Calculated properties

## BH₂ on Cl-precovered Ru(0001) (5.9 Cl/nm²), 1.02 nm² surface supercell
rev-vdW-DF2 results
remark: this method missed its lab check on clean surfaces
reaction energy of formation from gaseous BH₃ and gaseous H₂: -2.05 eV
change in adsorption energy relative to the clean surface (positive = weaker binding): 0.25 eV